DFT results

compound & space group & system & method & remark & result \\
\hline
ordered K$_{0.5}$Li$_{0.5}$Te & P6$_3$/mmc & at 0.5 GPa & PBE+D4 & without LO-TO splitting & highest phonon wavenumber at q = 0 (without LO–TO splitting) 194 1/cm \\
FeGeO3 & C2/c & - & DFT (PBE) & - & DOS within ~0.4 eV of E$_F$ 0.162 states/eV per atom; spin polarization P close to the Fermi level -96.83 %; maximum site-projected spin moment 3.363 μB \\